First-principles data

r2SCAN meta-GGA predicts that BAs [F-43m] (in compression along [100], other stresses relaxed) has an elastic modulus E in the small-strain limit of 263 GPa.
r2SCAN meta-GGA predicts that BaF2 [Fm-3m] (fluorite-type structure, in tension along [111], other stresses relaxed) has an elastic modulus E in the small-strain limit of 69 GPa.